| formula | space group | case | method | remark | maximum zone-center phonon frequency (no LO-TO splitting) [cm^-1] |
|---|---|---|---|---|---|
| MnFe3Ga4 | P4/mmm | - | DFT (LDA) | without LO-TO splitting | 275 |
| Cu1 Ir1 Mg2 O6 | No. 146 | - | PET-OMat-S (machine-learned potential) | without LO-TO splitting | 629 |
| In5 Lu1 Rh1 | No. 123 | - | DFT (r2SCAN) | without LO-TO splitting | 192 |
| cubic perovskite lanthanum scandium oxide | No. 221 | - | DFT-PBEsol | without LO-TO splitting | 658 |
| Cd4 Se5 Te1 Zn2 | No. 156 | - | Stillinger-Weber (force field) | without LO-TO splitting | 311 |
| C1 I2 Sc2 | No. 166 | relaxed from C2/m | rev-vdW-DF2 | without LO-TO splitting | 492 |
| Ni1 Pd1 Si2 Zr1 | No. 119 | - | SevenNet-0 (machine-learned potential) | without LO-TO splitting | 527 |
| Cd2 Se1 Te1 | No. 115 | uniaxial strain ε = +1% along [100] | CHGNet 0.3.0+D3(BJ) (machine-learned potential) | without LO-TO splitting | 134 |
| Pb3 Se2 Sn2 Te3 | No. 44 | - | PET-OMAD-S (machine-learned potential) | without LO-TO splitting | 130 |
| Mg2MoO5 | C2 | - | CHGNet 0.3.0 (machine-learned potential) | without LO-TO splitting | 715 |
| TiMo3V2N6 | P3m1 | - | PET-OMat-S (machine-learned potential) | without LO-TO splitting | 590 |
| La2 O6 Pb1 Zn1 | No. 148 | - | MACE-MPA-0 (machine-learned potential) | without LO-TO splitting | 564 |
| Co1 Pt3 Si4 Y2 | No. 115 | - | SevenNet-l3i5 (machine-learned potential) | without LO-TO splitting | 370 |
| Mg1 S2 Zn1 | No. 115 | -0.75% biaxial strain parallel to (001) | SevenNet-l3i5 (machine-learned potential) | without LO-TO splitting | 340 |
| Ga1 O3 Sc1 | No. 160 | - | DFT-PBEsol | without LO-TO splitting | 720 |
| calcium bromide chloride | No. 65 | - | DFT (r2SCAN) | without LO-TO splitting | 236 |
| Ag1 Hg1 Li1 Si1 Te4 | No. 7 | - | SevenNet-l3i5 (machine-learned potential) | without LO-TO splitting | 345 |
| Co3Fe | Pmmn | - | EAM (force field) | without LO-TO splitting | 310 |
| Co9 Fe1 Pd2 | No. 156 | - | PET-OMat-S (machine-learned potential) | without LO-TO splitting | 275 |
| Al1 Cu3 Ir4 | No. 139 | - | DFT-PBEsol | without LO-TO splitting | 338 |
| Cu1 Ga2 Mg6 | No. 189 | - | DFT-PBEsol | without LO-TO splitting | 261 |
| MgCu2TiO4 | I-4 | - | MACE-MPA-0 (machine-learned potential) | without LO-TO splitting | 665 |
| Cu1 F6 Pt1 | No. 163 | - | SevenNet-0 (machine-learned potential) | without LO-TO splitting | 506 |
| La2Co2CSi2 | C2/m | - | PET-OMat-S (machine-learned potential) | without LO-TO splitting | 815 |
| Au1 Ni1 Pd4 Sn4 | No. 6 | - | DFT-PBEsol | without LO-TO splitting | 238 |
| Ag2 Ba2 O2 S2 Zn1 | No. 139 | - | DFT-PBEsol | without LO-TO splitting | 409 |
| BiTl2FeO6 | R3 | - | DFT-PBEsol | not the ground state; without LO-TO splitting | 496 |
| Al2 Ba1 Hf1 O6 | No. 155 | - | DFT-PBEsol | without LO-TO splitting | 751 |
| Fe2 Ga5 In1 Y8 | No. 139 | - | PET-OMat-S (machine-learned potential) | without LO-TO splitting | 201 |
| NbIr2Co | Ama2 | - | DFT-PBEsol | without LO-TO splitting | 243 |
| Cu4 Pt3 | No. 160 | - | PET-OMAD-S (machine-learned potential) | without LO-TO splitting | 251 |
| Al1 N2 Sc1 | No. 166 | - | PET-MAD-S 1.6 (machine-learned potential) | without LO-TO splitting | 726 |